- InMo3O6 [P-1]: r²SCAN average volume per atom 14.4 Å³ per atom
- MgZn$_{7}$O$_{8}$ [Cm]: r²SCAN modulus of elasticity in shear 43 GPa, Young's modulus (Y) 117 GPa